DFT results

[DFT-LDA] SrCa2NAs (P4/mmm) (remark: doubtful: the gap is so narrow that the bands may be inverted): conduction-band effective mass = 0.09 m0
[DFT (PBEsol)] MgHg2Zn3S6 (Cm): conduction-band effective mass = 0.14 m0
[DFT (PBEsol)] KGaS3 (Cmc21): conduction-band effective mass = 0.35 m0
[MS0] Cs2KI3 (P-3m1): conduction-band effective mass = 0.37 m0
[r2SCAN meta-GGA] Mg5HgO6 (P-6m2) (remark: doubtful: the gap is so narrow that the bands may be inverted): conduction-band effective mass = 0.17 m0
[PBEsol+D3] Al3As2Sb (P3m1) (remark: doubtful): conduction-band effective mass = 0.32 m0
[DFT (PBEsol)] RbTlSe (R3m): conduction-band effective mass = 0.56 m0
[LDA+SOC] NaLi2P (R3m): conduction-band effective mass = 0.17 m0
[DFT-LDA] CaTlSeI (R3m) (remark: doubtful): conduction-band effective mass = 1.37 m0
[SCAN] RbAgTe (P63/mmc): conduction-band effective mass = 0.08 m0
[r2SCAN meta-GGA] AlB4N5 (I-4): conduction-band effective mass = 0.40 m0
[HISS] TlGa2Al3As6 (P3m1): conduction-band effective mass = 0.12 m0
[r²SCAN+D3(BJ)] H2GaCl5 (P1): conduction-band effective mass = 0.86 m0
[DFT (PBEsol)] Cs2Ga2SeTe3 (C2): conduction-band effective mass = 0.34 m0
[r2SCAN meta-GGA] Bi2CrInO6 (R3): conduction-band effective mass = 0.61 m0
[r2SCAN meta-GGA] La2TiInO6 (R-3): conduction-band effective mass = 1.80 m0